1. Ta3Nb5N6 (Amm2): HSE06 calculated bandgap 0.0 eV